Calculated properties

Compound	Space group	Case	Theory	Remark	Result
e + SiCl$_2$(NH$_2$) → Cl + SiCl(NH$_2$)+ + 2e (dissociative ionization, gas phase)	-	-	B2GP-PLYP-D3(BJ)//ωB97X-D3(BJ)	not checked against measurements	thermodynamic threshold energy at 0 K 11.57 eV
reaction AlH3(N(CH3)3)* → AlH3* + N(CH3)3* on Al-terminated θ-CuAl2(001) precovered with 2.2 acac per nm²	-	1.83 nm² cell, acac: acetylacetonate	RPBE//rev-vdW-DF2	the surface itself rearranges; the layer rearranges into a higher form than its reference, and a lower one may exist; the layer has a lower arrangement that the search missed; only an estimate, as no saddle converged; the reactant is unbound in this method, so this means little	barrier height from the adsorbed reactant to the transition state 0.44 eV
Si–N bond rupture upon H$_3$PO$_4$ attack on the silicon nitride model compound Si(NH$_2$)$_3$-NHSiH$_3$ in aqueous media	-	plus 3 explicit H2O, etchant conc. 1 M, proceeding associatively	ωB97M-V/SMD//B3LYP-D4	this method missed its lab check; probably overstates the barrier, as another protonated group would leave first; ωB97M-V's Si-N barriers are far below those from measured etch rates	free energy of activation ΔG$_{act}$ (25 °C, max. rise from reactants or any prior minimum) 57.0 kJ mol⁻¹; log10(k$_{Eyring}$/s⁻¹) per bond at 25 °C with 1 mol/L etchant 2.8
gas-phase reaction Rh(allyl)(CO)2 + NH3 → Rh(NH2)(CO)2 + propene	-	-	r2SCAN-D4//PBE0-D3(BJ)	not checked against measurements; the saddle lies below the separated products; the barrier from the reactants' complex may be much higher	one-step activation enthalpy at 298 K relative to the separated reactants 53.3 kJ mol⁻¹
CH$_3$N(CH$_2$)CH$_2$O* + O* → CH$_3$N(CH$_2$)CHO* + OH* step on the (111) surface of Cu	-	-	optB88-vdW//rev-vdW-DF2	not checked against measurements	surface reaction energy ΔE, each adsorbate in its own cell -0.73 eV
Si(110) with a single hydrogen atom chemisorbed on each first-layer silicon atom	-	etch step (*Si)(*SiH)2Si(OH) + H2O(g) + H2O(g) → (*Si)(*SiH)Si(OH)2 + *SiH2 + H2O(g) (H2O breaking the Si-Si chain bond, with a second H2O as the proton's relay), 1.25 nm² supercell	HSE06-D3(BJ)//r2SCAN+rVV10 with a ωB97M-V cluster correction	r2SCAN+rVV10 missed its lab check on barriers; a lower path may exist	energy barrier from the adsorbed reactants to the transition state 2.52 eV; E$_{TS}$ (relative to separated reactants) 1.77 eV; backward activation energy E$_a$,b (adsorbed products as reference) 1.91 eV
reaction Ru(dmpd)* + H* → Ru* + Hdmpd* on Ru(10-15)	-	Hdmpd: 2,4-dimethyl-1,3-pentadiene, dmpd: 2,4-dimethylpentadienyl	optB88-vdW//rev-vdW-DF2	this method puts whole depositions too far uphill	surface reaction energy ΔE, each adsorbate in its own cell 0.33 eV
AlNi$_3$	Pm$\bar{3}$m	F$_{i}$, p(HF) = p(H$_2$) = 1 bar, assuming no compound formation	PBEsol on rescaled r2SCAN geometries	not checked against measurements; run without spin, though r2SCAN would give the crystal moments	base-10 logarithm of the solid solubility of fluorine at 100 °C in atoms per matrix atom -56.0; base-10 logarithm of the solid solubility of fluorine at 400 °C in atoms per matrix atom -33.1; base-10 logarithm of the solid solubility of fluorine at 800 °C in atoms per matrix atom -22.4
gaseous Al(C2H5)2(acac)	-	acac: acetylacetonate	PBE0-D3(BJ)	-	permanent dipole moment 4.23 D; orbital energy of the HOMO, ε$_{HOMO}$ -6.25 eV; calculated H-L gap 4.36 eV; ZPVE 638.0 kJ mol⁻¹; standard-state entropy at 298 K 522 J/(mol K)
gas-phase reaction GaMe2(nPr) → GaMe2 + nPr	-	-	PBE0-D3(BJ)	-	d(Ga-C) to the leaving ligand in the reactant 1.973 Å; total Mayer-Wiberg bond order to the leaving ligand 0.86; relaxed force constant of the cleaved bond, before cleavage 217 N/m; QTAIM charge of the leaving ligand in the reactant -0.42 e; electronic dissociation energy with fragments kept at their geometries in the reactant 337 kJ mol⁻¹
HCOOH adsorbed on W(110), with half a layer of O in threefold hollows (2×1)	-	coverage 0.88 per nm², intact	r2SCAN+rVV10	at best metastable, as a reacted form is lower in r2SCAN+rVV10	shortest bond from adsorbate O to surface W 2.12 Å; shortest bond from adsorbate C to surface W 2.18 Å; largest change in C–O bond distance upon adsorption 0.225 Å; largest change in O–H bond distance upon adsorption 0.006 Å; largest change in C–H bond distance upon adsorption -0.005 Å
a free-standing (100) film of 6 cation layers cut from antipolar orthorhombic (Pbca) HfO2	-	indexed on a 10.0 × 5.2 × 5.0 Å cell, bare	HSE06 on r2SCAN+rVV10 geometries	not checked against measurements; the k-mesh can miss a band edge	average bulk-based EA of the two surfaces 2.65 eV
amorphous-phase InGaZnO$_4$	-	O atom (bonded to 2 Ga and 1 Zn; to 2 Ga and 2 Zn without the defect; 2.24 Å from the defect) at an O vacancy (charge +2; the missing O was bonded to 2 Ga and 1 Zn; nearest metals Zn at 1.8 Å, Ga at 2.2 Å, Ga at 2.3 Å, Zn at 2.9 Å and Zn at 3.4 Å)	LAK on r2SCAN geometries	such values missed their lab check; a learned potential made the glass	C_Q (e²qQ/h) of ¹⁷O 4.87 MHz
bixbyite In$_2$O$_3$	-	Al$_{In}$, In site with S$_6$ symmetry, charge state +2, free-carrier scattering neglected, defect concentration 1 × 10²⁰ cm⁻³	PBEsol (partly with r2SCAN force constants) + T-matrix and Boltzmann transport	the same calculation in r2SCAN missed its lab check on dopants that give free carriers; the defect's scattering is probably a little low; rough, as an atom is too loosely held to be harmonic	reduction in lattice thermal conductivity at 300 K 29 %; thermal resistivity increment ΔW (300 K) 32 m K/kW
reaction of Ni(CH$_2$CHCH$_2$)$_2$ with CH$_3$OH to form Ni(CH$_2$CHCH$_2$)(CH$_3$O) and CH$_3$CHCH$_2$ in the gas phase	-	-	r2SCAN-D4//ωB97X-D3(BJ)	the same calculation in ωB97M-V missed its lab check on activation energies; the saddle lies below the separated products; part of the path wasn't followed, so the barrier may be higher	singlet TS enthalpy relative to isolated reactants (T = 298 K) 31.0 kJ mol⁻¹
combined attack of HF(aq) and H$_3$O⁺(aq) that cleaves the Si–N bond in silicon nitride modeled as the cluster Si(NHSiH$_3$)F$_2$-NHSiH$_3$	-	3 extra explicit H2O, [preassociated etchant] = 1 M, associative mechanism	ωB97M-V/SMD//B3LYP-D4	this method missed its lab check; a structure keeps a stray imaginary mode	ΔE$_{elec}$ of TS1 (Si–F formation, H transfer) vs. separated reactants -18.4 kJ mol⁻¹
the gas-phase ion-pair formation e⁻ + YFCl2 → YCl2⁺ + F⁻ + e⁻	-	-	r2SCAN-D4//ωB97X-D3(BJ)	not checked against measurements	thermodynamic threshold energy at 0 K 10.02 eV
defective monoclinic Hf$_{0.75}$Zr$_{0.25}$O$_2$ (P21/c) containing non-charge-compensated O vacancies, 3.12% of O sites	-	fully relaxed, single Hf$_{24}$Zr$_8$O$_{62}$ SQS	DFT-HSE06	not checked against measurements	average clamped static dielectric constant 17.6; tr(ε$_∞$)/3 4.65; minimum principal value of the static relative permittivity tensor at fixed strain 14.8; intermediate principal component of the static permittivity tensor (clamped) 18.0; maximum principal value of the clamped static dielectric tensor (constant strain) 20.0
hexagonal wurtzite AlN having Be on 18.8% of its cation sites and compensating vacancies on 6.25% of its N sites	-	fully relaxed, single Al$_{39}$Be$_9$N$_{45}$ SQS	DFT-PBEsol	the same calculation in r2SCAN+rVV10 missed its lab check	high-frequency dielectric constant perpendicular to the c axis 4.53; electronic dielectric constant along [0001] 4.77
wurtzite Al$_{0.75}$Sc$_{0.25}$N alloyed with La at 8.33% of the cation sites	-	fully relaxed, single Al$_{32}$Sc$_{12}$La$_4$N$_{48}$ SQS	DFT-PBEsol	-	static dielectric constant in the c-plane, strain-clamped 11.45; ε$_{33}$^S (static) 15.78
gaseous SrCp2⁺	-	doublet, cation of: bis(cyclopentadienyl)strontium	ωB97X-D3(BJ)	-	min. Sr-C distance (centre to ligand) 2.688 Å; maximum Sr–C distance (central atom to ligand) 2.938 Å; angle between the Sr–Cp centroid vectors 114 °
Co_6 on α-cristobalite SiO$_2$(101) with 4.9 F/nm²	-	lowest-energy geometry found, no chemical reaction with the support	r2SCAN+rVV10	this method missed its lab check	energy gain per atom on clustering of isolated adatoms (positive if clustering is favorable) 2.29 eV; binding energy per atom relative to free atoms (positive = bound) 2.57 eV
a-Si$_3$N$_4$ with 4.3 NH$_2$/nm² and 4.3 NH/nm²	-	tetrakis(dimethylamido)hafnium adsorbed on a full inhibitor layer of 2,2,6,6-tetramethyl-3,5-heptanedione (enol) (bound by Hthd + NH2* → C11H19O2* + NH3; 1.7 per nm²), less one molecule per cell,, 1.16 nm² slab cell, gas phase at 10 Pa	transition-state theory on rev-vdW-DF2//r2SCAN+rVV10	not checked against measurements; one patch of a glass that a learned potential made; the reference layer relaxed to a lower form; the slab has a lower form; with estimated vibrations	log10 of the equilibrium site occupancy (fraction of sites) by the intact molecule at 250 °C, neglecting reactions -7.1
Ge3≡Ge• dangling bond near the HfO$_2$/Ge(001) interface	-	0.7 Å into the Ge from interface 2, the lower (001) face of Ge against HfO2, total charge +1, reaction: Ge-H + H in a bond of the channel → bare Ge + H2	HISS	one path at one site in one model; an end point may not be fully relaxed; may include a change elsewhere in the stack; the reactants have a lower arrangement; not checked against measurements	E$_{rel}$ of the initial state (ref. neutral DB alone, H$_2$(g) and one hole at the Ge VB edge) -0.11 eV